First-principles data

V_Si near the interface of Si0.75Ge0.25 grown pseudomorphically on Si(001), in Si0.75Ge0.25, 3.4 Å from interface 1, bonded to 4 Si atoms by HSE (remark: one site in one model; one charge is only metastable; this method missed its lab check) -> trap energy ET − Ev in Si0.75Ge0.25 band-edge reference, vertical transition +2 → +1 -0.10 eV, ionic relaxation energy in charge state +1 after a vertical transition from charge state +2 0.15 eV, total mass-weighted displacement, +2/+1 3.5 amu^½ Å
near-interface V_Si in a SiO2/Si0.75Ge0.25(001) stack (Si0.75Ge0.25 strained to Si), in the Si0.75Ge0.25, 4.8 Å away from interface 2, site bonded to 1 germanium and 3 silicon atoms by HSE (remark: one site in one model; a nearby site is lower; a lower state of another sort isn't counted; this method missed its lab check; includes rebonding) -> trap energy ET − Ev in Si0.75Ge0.25 band-edge reference, vertical transition 0 → -1 0.79 eV, ionic relaxation energy in charge state -1 after a vertical transition from charge state 0 0.26 eV, trap energy ET − Ev in Si0.75Ge0.25 band-edge reference, vertical transition -1 → 0 0.30 eV, ionic relaxation energy in charge state 0 after a vertical transition from charge state -1 0.23 eV, total mass-weighted displacement, 0/-1 5.3 amu^½ Å